First-principles data

| crystal | symmetry | case | theory | theoretical energy band gap [eV] |
|---|---|---|---|---|
| K2TeO4 | I4/mmm | - | HSE06 | 3.1 |
| In2CdSiN4 | I-42m | at a pressure of 15 GPa | DSH | 2.2 |